a free-standing (001) film of 6 cation layers cut from non-polar orthorhombic (Pbcn) Hf0.5Zr0.5O2, indexed on a 5.0 × 5.7 × 5.2 Å cell, Hf and Zr in alternate planes, with 2 H2O taken up on each face per 28 Å² cell by r2SCAN+rVV10 (remark: the same calculation in HSE06 missed its lab check; sensitive to the arrangement of H; the k-mesh can miss a band edge) -> IP (bulk VBM, average of both sides) 7.03 eV
gaseous MoO2F⁺, singlet, cation of: fluorodioxomolybdenum by ωB97X-D3(BJ) -> harmonic wavenumber of normal mode 1 of 6 in order of increasing frequency 224 cm-1, harmonic wavenumber of normal mode 2 of 6 in order of increasing frequency 253 cm-1, harmonic wavenumber of normal mode 3 of 6 in order of increasing frequency 415 cm-1, harmonic wavenumber of normal mode 4 of 6 in order of increasing frequency 787 cm-1, harmonic wavenumber of normal mode 5 of 6 in order of increasing frequency 1119 cm-1, harmonic wavenumber of normal mode 6 of 6 in order of increasing frequency 1165 cm-1
one He atom on free-standing monolayer 1H-WS2 with two S vacancies, one in each face and as close as they can be by RPBE-D3(0) on r2SCAN+rVV10 geometries (remark: r2SCAN+rVV10 missed its lab check on the few such cases measured) -> adsorption energy E_ads in the physisorbed state (negative when bound) -0.040 eV
gas-phase dissociative ionization e⁻ + aniline → C6H6N⁺ (SMILES [NH]c1ccccc1) + H + 2 e⁻ by CCSD(T)//ωB97X-D3(BJ) -> thermodynamic energy threshold E_thr at 0 K 11.84 eV
gaseous CoCl2, name: cobalt dichloride by ωB97X-D3(BJ) -> net Hirshfeld charge on the Co atom 0.44 e, Hirshfeld partial charge on each chlorine atom -0.22 e, Hirshfeld spin on Co 2.68, Hirshfeld ρ_s per Cl atom 0.16
non-defect In-O bond near the interface of a-InGaZn4O7 covered by a-HfO2, 0.7 Å into the amorphous InGaZn4O7 from interface 2, total charge 0, reaction: among the atoms of In-O + H2O, a step that breaks Zn-O, O-Hf, Hf-O, Hf-O and O-H and forms In-O, Zn-O, Hf-O and O-H by r2SCAN+rVV10 (remark: one path at one site in one model; a more direct path may be much lower; not checked against measurements) -> forward barrier height 0.47 eV, reverse barrier 0.45 eV
Ge-doped 3C-SiC (F-43m) with 3.7% of the Si sites substituted (1.8×10²¹ cm⁻³), regularly spaced neutral dopants, constrained to the pristine r2SCAN cell, no SO coupling by LAK on r2SCAN geometries (remark: the same calculation in HSE06 missed its lab check) -> computed Δ(E_C − E_V) on doping for the host-like band edges 0.005 eV
the gas-phase dissociation GaH2(NiPr2)⁻ → GaH2⁻ + NiPr2 by ωB97M-V//ωB97X-D3(BJ) (remark: not checked against measurements; the ion is at best metastable) -> reaction energy for dissociation at 0 K 2.14 eV